Computed values

second intermediate in the aqueous cleavage of the Si-N bond of Si(NHSiH3)2(OH)-NHSiH3 (a cluster model of silicon nitride) by H3PO4 with H3O⁺, 3 further explicit waters, etchant at 1 mol/L, its parts already together, associative path; at this point: adduct
functional: ωB97M-V/SMD//B3LYP-D4
Wiberg bond index (WBI) for the Si-N bond to the departing group: 0.41
IAO partial charge of the central Si: 1.75 e
IAO partial charge of the leaving nitrogen atom: -0.93 e

intermediate in the aqueous cleavage of the Si-N bond of SiH3-NHSiH3 (a cluster model of hydrogen-rich nitride or polysilazane) by HF with H3O⁺, 3 further explicit waters, etchant at 1 mol/L, its parts already together, associative path; at this point: adduct
functional: ωB97M-V/SMD//B3LYP-D4
Wiberg bond index (WBI) for the Si-N bond to the departing group: 0.36
IAO partial charge of the central Si: 1.02 e
IAO partial charge of the leaving nitrogen atom: -0.94 e
new-bond Si–F Wiberg index: 0.45

Si-N scission intermediate (SiCN model cluster: Si(NH$_2$)$_3$-NHCH$_3$, etchant: HF, solvent: water), 3 further explicit waters, etchant at 1 mol/L, associative path; at this point: adduct
functional: ωB97M-V/SMD//B3LYP-D4
Wiberg bond index (WBI) for the Si-N bond to the departing group: 0.39
IAO partial charge of the central Si: 1.77 e
IAO partial charge of the leaving nitrogen atom: -0.62 e
new-bond Si–F Wiberg index: 0.49

the second intermediate in the aqueous cleavage of the Si-N bond of Si(NHSiH3)2F-NHSiH3 (a cluster model of silicon nitride) by OH⁻, 3 further explicit waters, etchant at 1 mol/L, associative path; at this point: adduct
functional: ωB97M-V/SMD//B3LYP-D4
Wiberg bond index (WBI) for the Si-N bond to the departing group: 0.39
IAO partial charge of the central Si: 1.78 e
IAO partial charge of the leaving nitrogen atom: -0.95 e
new-bond Si–O Wiberg index: 0.76

the third transition state in the aqueous cleavage of the Si-N bond of Si(OH)F2-NHSiH3 (a cluster model of silicon nitride) by F⁻, 3 further explicit waters, etchant at 1 mol/L, associative path; at this point: Si-F forms
functional: ωB97M-V/SMD//B3LYP-D4
Wiberg bond index (WBI) for the Si-N bond to the departing group: 0.42
IAO partial charge of the central Si: 1.93 e
IAO partial charge of the leaving nitrogen atom: -0.95 e
WBI(Si–F, forming): 0.13

the first transition state in the aqueous cleavage of the Si-N bond of Si(NHSiH3)(OH)2-NHSiH3 (a cluster model of silicon nitride) by HF with H3O⁺, 3 further explicit waters, etchant at 1 mol/L, its parts already together, associative path; at this point: Si-F forms
functional: ωB97M-V/SMD//B3LYP-D4
Wiberg bond index (WBI) for the Si-N bond to the departing group: 0.84
IAO partial charge of the central Si: 1.85 e
IAO partial charge of the leaving nitrogen atom: -1.19 e
WBI(Si–F, forming): 0.10

first intermediate in the aqueous cleavage of the Si-N bond of Si(NHSiH3)(NH2)2-NH2 (a cluster model of silicon nitride) by F⁻, 3 further explicit waters, etchant at 1 mol/L, associative path; at this point: adduct
functional: ωB97M-V/SMD//B3LYP-D4
Wiberg bond index (WBI) for the Si-N bond to the departing group: 0.61
IAO partial charge of the central Si: 1.74 e
IAO partial charge of the leaving nitrogen atom: -1.01 e
new-bond Si–F Wiberg index: 0.40

third intermediate in the aqueous cleavage of the Si-N bond of Si(NH2)3-NHSiH3 (a cluster model of silicon nitride) by water (helped by ethylenediamine), 3 further explicit waters, etchant at 1 mol/L, associative path; at this point: adduct
functional: ωB97M-V/SMD//B3LYP-D4
Wiberg bond index (WBI) for the Si-N bond to the departing group: 0.74
IAO partial charge of the central Si: 1.72 e
IAO partial charge of the leaving nitrogen atom: -1.18 e
new-bond Si–O Wiberg index: 0.61

second intermediate formed during Si–N scission of Si(NH$_2$)$_3$-NHSiF$_3$ (Si3N4 cluster model) by aqueous HF, 3 further explicit waters, etchant at 1 mol/L, associative path; at this point: adduct
functional: ωB97M-V/SMD//B3LYP-D4
Wiberg bond index (WBI) for the Si-N bond to the departing group: 0.72
IAO partial charge of the central Si: 1.80 e
IAO partial charge of the leaving nitrogen atom: -1.22 e
new-bond Si–F Wiberg index: 0.47

third transition state of H$_3$PO$_4$-aided water attack on the silicon nitride model cluster Si(OH)$_2$F-NHSiH$_3$ in aqueous solution (Si–N cleavage pathway), 3 further explicit waters, etchant at 1 mol/L, associative path; at this point: H transfer
functional: ωB97M-V/SMD//B3LYP-D4
Wiberg bond index (WBI) for the Si-N bond to the departing group: 0.52
IAO partial charge of the central Si: 1.90 e
IAO partial charge of the leaving nitrogen atom: -0.97 e

first intermediate in the aqueous cleavage of the Si-N bond of Si(NH2)2F-NHSiH3 (a cluster model of silicon nitride) by HF with H3O⁺, 3 further explicit waters, etchant at 1 mol/L, its parts already together, associative path; at this point: adduct
functional: ωB97M-V/SMD//B3LYP-D4
Wiberg bond index (WBI) for the Si-N bond to the departing group: 0.84
IAO partial charge of the central Si: 1.90 e
IAO partial charge of the leaving nitrogen atom: -1.18 e

third intermediate in the aqueous cleavage of the Si-N bond of Si(NH2)F2-NH2 (a cluster model of silicon nitride) by F⁻, 3 further explicit waters, etchant at 1 mol/L, associative path; at this point: adduct
functional: ωB97M-V/SMD//B3LYP-D4
Wiberg bond index (WBI) for the Si-N bond to the departing group: 0.42
IAO partial charge of the central Si: 1.91 e
IAO partial charge of the leaving nitrogen atom: -0.79 e
new-bond Si–O Wiberg index: 0.74

first intermediate in the aqueous cleavage of the Si-N bond of Si(NH2)3-NHSiF3 (a cluster model of silicon nitride) by HF with H3O⁺, 3 further explicit waters, etchant at 1 mol/L, its parts already together, associative path; at this point: adduct
functional: ωB97M-V/SMD//B3LYP-D4
Wiberg bond index (WBI) for the Si-N bond to the departing group: 0.75
IAO partial charge of the central Si: 1.76 e
IAO partial charge of the leaving nitrogen atom: -1.20 e
new-bond Si–O Wiberg index: 0.47

fifth transition state in the aqueous cleavage of the Si-N bond of Si(NH2)2F-NHSiH3 (a cluster model of silicon nitride) by water (helped by NH3), 3 further explicit waters, etchant at 1 mol/L, associative path; at this point: Si-N breaks
functional: ωB97M-V/SMD//B3LYP-D4
Wiberg bond index (WBI) for the Si-N bond to the departing group: 0.21
IAO partial charge of the central Si: 1.83 e
IAO partial charge of the leaving nitrogen atom: -0.97 e

the third transition state in the aqueous cleavage of the Si-N bond of SiF3-N(SiH3)2 (a cluster model of silicon nitride) by HF2⁻ with NH4⁺, 3 further explicit waters, etchant at 1 mol/L, its parts already together, associative path; at this point: 2 H transfers
functional: ωB97M-V/SMD//B3LYP-D4
Wiberg bond index (WBI) for the Si-N bond to the departing group: 0.54
IAO partial charge of the central Si: 1.94 e
IAO partial charge of the leaving nitrogen atom: -1.30 e

third transition state in the aqueous cleavage of the Si-N bond of Si(NH2)3-NHSi(NH2)3 (a cluster model of silicon nitride) by acid hydrolysis with H3O⁺, 3 further explicit waters, etchant at 1 mol/L, associative path; at this point: H transfer
functional: ωB97M-V/SMD//B3LYP-D4
Wiberg bond index (WBI) for the Si-N bond to the departing group: 0.74
IAO partial charge of the central Si: 1.73 e
IAO partial charge of the leaving nitrogen atom: -1.19 e

the first intermediate in the aqueous cleavage of the Si-N bond of Si(NH2)3-NHSi(CH3)3 (a cluster model of SiCN) by HF, 3 further explicit waters, etchant at 1 mol/L, associative path; at this point: adduct
functional: ωB97M-V/SMD//B3LYP-D4
Wiberg bond index (WBI) for the Si-N bond to the departing group: 0.77
IAO partial charge of the central Si: 1.76 e
IAO partial charge of the leaving nitrogen atom: -1.17 e
new-bond Si–F Wiberg index: 0.48

the third intermediate in the aqueous cleavage of the Si-N bond of Si(NHSiH3)2(OH)-NHSiH3 (a cluster model of silicon nitride) by water (helped by NH3), 3 further explicit waters, etchant at 1 mol/L, associative path; at this point: adduct
functional: ωB97M-V/SMD//B3LYP-D4
Wiberg bond index (WBI) for the Si-N bond to the departing group: 0.36
IAO partial charge of the central Si: 1.75 e
IAO partial charge of the leaving nitrogen atom: -0.94 e

third transition state for Si–N bond cleavage by aqueous HF$_2$⁻ in the silicon nitride cluster model Si(NHSiH$_3$)F$_2$-NHSiH$_3$, 3 further explicit waters, etchant at 1 mol/L, associative path; at this point: Si-F forms
functional: ωB97M-V/SMD//B3LYP-D4
Wiberg bond index (WBI) for the Si-N bond to the departing group: 0.73
IAO partial charge of the central Si: 1.93 e
IAO partial charge of the leaving nitrogen atom: -1.20 e
WBI(Si–F, forming): 0.09

fourth transition state in the aqueous cleavage of the Si-N bond of SiH(NH2)2-NHSiH3 (a cluster model of hydrogen-rich nitride or polysilazane) by HF with H3O⁺, 3 further explicit waters, etchant at 1 mol/L, its parts already together, associative path; at this point: Si-N breaks
functional: ωB97M-V/SMD//B3LYP-D4
Wiberg bond index (WBI) for the Si-N bond to the departing group: 0.13
IAO partial charge of the central Si: 1.61 e
IAO partial charge of the leaving nitrogen atom: -1.00 e

TS1 for HF-assisted Si–N hydrolysis of Si(NH$_2$)$_3$-N(SiH$_3$)$_2$ (Si3N4 cluster model) in water, 3 further explicit waters, etchant at 1 mol/L, associative path; at this point: Si-O forms
functional: ωB97M-V/SMD//B3LYP-D4
Wiberg bond index (WBI) for the Si-N bond to the departing group: 0.75
IAO partial charge of the central Si: 1.73 e
IAO partial charge of the leaving nitrogen atom: -1.33 e
WBI(Si–O, forming): 0.11

intermediate in the aqueous cleavage of the Si-N bond of Si(OH)3-NH2 (a cluster model of silicon nitride) by HF with H3PO4, 3 further explicit waters, etchant at 1 mol/L, its parts already together, associative path; at this point: adduct
functional: ωB97M-V/SMD//B3LYP-D4
Wiberg bond index (WBI) for the Si-N bond to the departing group: 0.42
IAO partial charge of the central Si: 1.91 e
IAO partial charge of the leaving nitrogen atom: -0.77 e
new-bond Si–F Wiberg index: 0.52

first transition state in the aqueous cleavage of the Si-N bond of Si(NHSiH3)3-NH2 (a cluster model of silicon nitride) by HF with HCl, 3 further explicit waters, etchant at 1 mol/L, its parts already together, associative path; at this point: Si-F forms and H transfer
functional: ωB97M-V/SMD//B3LYP-D4
Wiberg bond index (WBI) for the Si-N bond to the departing group: 0.53
IAO partial charge of the central Si: 1.75 e
IAO partial charge of the leaving nitrogen atom: -0.78 e
WBI(Si–F, forming): 0.11

sixth transition state in the aqueous cleavage of the Si-N bond of Si(NH2)2(OH)-NHSiH3 (a cluster model of silicon nitride) by H2F3⁻, 3 further explicit waters, etchant at 1 mol/L, associative path; at this point: Si-N breaks
functional: ωB97M-V/SMD//B3LYP-D4
Wiberg bond index (WBI) for the Si-N bond to the departing group: 0.13
IAO partial charge of the central Si: 1.88 e
IAO partial charge of the leaving nitrogen atom: -1.00 e

third intermediate in the aqueous cleavage of the Si-N bond of Si(NH2)3-NHSi(NH2)3 (a cluster model of silicon nitride) by HF with H3O⁺, 3 further explicit waters, etchant at 1 mol/L, its parts already together, associative path; at this point: adduct
functional: ωB97M-V/SMD//B3LYP-D4
Wiberg bond index (WBI) for the Si-N bond to the departing group: 0.66
IAO partial charge of the central Si: 1.76 e
IAO partial charge of the leaving nitrogen atom: -1.20 e

first transition state in the aqueous cleavage of the Si-N bond of Si(NHSiH3)2(OH)-NHSiH3 (a cluster model of silicon nitride) by HF with HCl, 3 further explicit waters, etchant at 1 mol/L, its parts already together, associative path; at this point: Si-F forms and 2 H transfers
functional: ωB97M-V/SMD//B3LYP-D4
Wiberg bond index (WBI) for the Si-N bond to the departing group: 0.82
IAO partial charge of the central Si: 1.80 e
IAO partial charge of the leaving nitrogen atom: -1.18 e
WBI(Si–F, forming): 0.10

third transition state in the aqueous cleavage of the Si-N bond of Si(OH)2-NH in the ring Si(OH)2NH(SiH2NH)3 (a cluster model of silicon nitride) by HF2⁻, 3 further explicit waters, etchant at 1 mol/L, associative path; at this point: Si-N breaks
functional: ωB97M-V/SMD//B3LYP-D4
Wiberg bond index (WBI) for the Si-N bond to the departing group: 0.19
IAO partial charge of the central Si: 1.89 e
IAO partial charge of the leaving nitrogen atom: -0.99 e

first transition state (TS1) for breaking the Si-N bond of the Si3N4 model cluster Si(NH$_2$)$_3$-NHSiH$_3$ with H$_2$SO$_4$ in water, 3 further explicit waters, etchant at 1 mol/L, its parts already together, associative path; at this point: Si-O forms
functional: ωB97M-V/SMD//B3LYP-D4
Wiberg bond index (WBI) for the Si-N bond to the departing group: 0.87
IAO partial charge of the central Si: 1.79 e
IAO partial charge of the leaving nitrogen atom: -1.20 e
WBI(Si–O, forming): 0.06

first-formed intermediate of the aqueous etch step in which H2O, with the help of H$_3$PO$_4$, breaks the Si-N bond of Si(NH$_2$)F$_2$-NHSiH$_3$ (a cluster representing silicon nitride), 3 further explicit waters, etchant at 1 mol/L, associative path; at this point: adduct
functional: ωB97M-V/SMD//B3LYP-D4
Wiberg bond index (WBI) for the Si-N bond to the departing group: 0.79
IAO partial charge of the central Si: 1.91 e
IAO partial charge of the leaving nitrogen atom: -1.17 e
new-bond Si–O Wiberg index: 0.63

the third intermediate in the aqueous cleavage of the Si-N bond of SiF3-N(SiH3)2 (a cluster model of silicon nitride) by water (helped by NH3), 3 further explicit waters, etchant at 1 mol/L, associative path; at this point: adduct
functional: ωB97M-V/SMD//B3LYP-D4
Wiberg bond index (WBI) for the Si-N bond to the departing group: 0.41
IAO partial charge of the central Si: 1.99 e
IAO partial charge of the leaving nitrogen atom: -1.11 e
new-bond Si–O Wiberg index: 0.77

first TS on the Si-N cleavage pathway for H$_2$PO$_4$⁻ attack on the silicon nitride model cluster Si(NH$_2$)$_3$-NH$_2$ (solvent: water), 3 further explicit waters, etchant at 1 mol/L, associative path; at this point: Si-O forms
functional: ωB97M-V/SMD//B3LYP-D4
Wiberg bond index (WBI) for the Si-N bond to the departing group: 0.87
IAO partial charge of the central Si: 1.73 e
IAO partial charge of the leaving nitrogen atom: -1.03 e
WBI(Si–O, forming): 0.23

first TS of Si-N cleavage (SiCN cluster model Si(NH$_2$)$_3$-NHSi(CH$_3$)$_3$, etchant HF with H$_3$O⁺, aqueous), 3 further explicit waters, etchant at 1 mol/L, its parts already together, associative path; at this point: Si-F forms
functional: ωB97M-V/SMD//B3LYP-D4
Wiberg bond index (WBI) for the Si-N bond to the departing group: 0.83
IAO partial charge of the central Si: 1.77 e
IAO partial charge of the leaving nitrogen atom: -1.18 e
WBI(Si–F, forming): 0.16